Calculated properties

## In2Mg4AsPN8 [Pm, No. 6]
PET-OMat-S (machine-learned potential) results
transverse speed of sound in a polycrystal: 4.088 km/s
elastic Debye temperature: 580.1 K

## HgRbBr3 [C2/m, No. 12]
DFT-PBEsol results
transverse speed of sound in a polycrystal: 0.943 km/s
elastic Debye temperature: 94.99 K

## Al6Mn2YLa [Fm-3m, No. 225]
DFT-r2SCAN results
transverse speed of sound in a polycrystal: 3.538 km/s
elastic Debye temperature: 438.7 K

## AgCuCs2O2 [Fmmm, No. 69]
DFT-PBEsol results
transverse speed of sound in a polycrystal: 1.319 km/s
elastic Debye temperature: 150.9 K